When a freestanding (-111)-oriented monoclinic ZrO2 (P21/c) thin film with a thickness of 2 cation layers (with 4 adsorbed H2O per face in a 44 Å² surface unit cell) is calculated with HSE06 on r²SCAN+rVV10 geometries (remark: not checked against measurements; some molecules are loosely bound and turn easily; sensitive to the arrangement of H), the abs. face-to-face vacuum-level offset is 0.00 eV and the ionization energy shift with respect to the bare film (referenced to the bulk band edge, average of both faces) is -1.44 eV.
We ran r²SCAN+rVV10 on a free-standing (111) film of 5 cation layers cut from monoclinic (P21/c) Hf0.5Zr0.5O2 (Hf and Zr in alternate planes, with 3 H2O taken up on each face per 49 Å² cell) (remark: not checked against measurements; sensitive to the arrangement of H) and found that its abs. face-to-face vacuum-level offset is 0.04 eV and its ionization energy shift with respect to the bare film (referenced to the bulk band edge, average of both faces) is -0.57 eV.
We ran PBEsol on r²SCAN+rVV10 geometries on a freestanding (110)-oriented nonpolar Pbcn HfO2 thin film with a thickness of 4 cation layers (2 adsorbed H2O per face per 39 Å² surface unit cell, indices based on a 4.9 × 5.7 × 5.2 Å unit cell) (remark: not checked against measurements; sensitive to the arrangement of H) and found that its abs. face-to-face vacuum-level offset is 0.01 eV.
When a freestanding (001)-oriented rutile TiO2 (P42/mnm) film 10 cation layers thick (2×2 in-plane cell, uptake of 4 NH3 per face per 84 Å²) is calculated with r²SCAN on r²SCAN+rVV10 geometries (remark: not checked against measurements; sensitive to the arrangement of H), the abs. face-to-face vacuum-level offset is 0.01 eV.
When a free-standing (010) film of 10 cation layers cut from β (C2/m) Ga2O3 (indexed on a 12.2 × 3.0 × 5.8 Å cell, with 3 HCl taken up on each face per 69 Å² cell) is calculated with PBEsol on r²SCAN+rVV10 geometries (remark: not checked against measurements; sensitive to the arrangement of H), the abs. face-to-face vacuum-level offset is 0.36 eV.